Computed values

lanthanum manganese iodide (La2Mn2I) in P-6m2, strained +1.5% in shear between [1-100] and [0001] by PBEsol => density of states within about 0.2 eV of the Fermi energy 1.099 states/eV per atom, total energy per atom referenced to zero strain 0.557 meV per atom, σ_shear 0.476 GPa
NbTeSe, 2D sheet by PBEsol => density of states within about 0.2 eV of the Fermi energy 0.681 states/eV per atom, mean 2D Young's modulus 60.59 N/m
Ag in C2/m, +2.4% biaxial strain in the (001) plane by rVV10 => density of states within about 0.2 eV of the Fermi energy 0.282 states/eV per atom, average Fermi velocity 13.80 10⁵ m/s, total energy per atom referenced to zero strain 3.316 meV per atom, direction-averaged in-plane stress σip (positive for tension) 1.134 GPa
barium iron niobium oxide (Ba2FeNbO6) in P4/mmm, (001)-plane biaxial strain: -3% by PBE (remark: not the ground state) => density of states within about 0.2 eV of the Fermi energy 0.218 states/eV per atom, spin polarization P close to the Fermi level -52.60 %, highest spin magnetic moment among all atomic sites 3.408 μ_B, total energy per atom referenced to zero strain 24.60 meV per atom, direction-averaged in-plane stress σip (positive for tension) -9.552 GPa
Ir-Pt-Ni-Al compound IrPt2NiAl4 in Pmm2 by WC => density of states within about 0.2 eV of the Fermi energy 0.336 states/eV per atom
TiSeTe, 2D sheet by PBEsol => density of states within about 0.2 eV of the Fermi energy 0.446 states/eV per atom
RuSe2 in P-3m1 by LDA => density of states within about 0.2 eV of the Fermi energy 1.174 states/eV per atom, average Fermi velocity 3.074 10⁵ m/s, ΔE relative to the pyrite structure 330.5 meV per atom, VRH shear modulus G 19.64 GPa, isotropic Young's modulus in the Voigt–Reuss–Hill (VRH) scheme 54.48 GPa
Ru-Ga compound Ru3Ga4 in C2/m, (100)-plane biaxial strain: +0.5% by revPBE => density of states within about 0.2 eV of the Fermi energy 0.751 states/eV per atom
Ti-Al compound TiAl2 in Cmmm by PBE => density of states within about 0.2 eV of the Fermi energy 0.448 states/eV per atom
Co-Pt-Al compound CoPtAl2 in P4/mmm by PBE => density of states within about 0.2 eV of the Fermi energy 0.332 states/eV per atom, average Fermi velocity 6.675 10⁵ m/s, spin polarization P close to the Fermi level 22.71 %, highest spin magnetic moment among all atomic sites 0.781 μ_B
cobalt copper germanide (CoCuGe2) in Pmn21 by PBEsol => density of states within about 0.2 eV of the Fermi energy 0.396 states/eV per atom
tantalum niobium vanadium carbide (TaNb2VC3) in R3m by r2SCAN+SOC => density of states within about 0.2 eV of the Fermi energy 0.434 states/eV per atom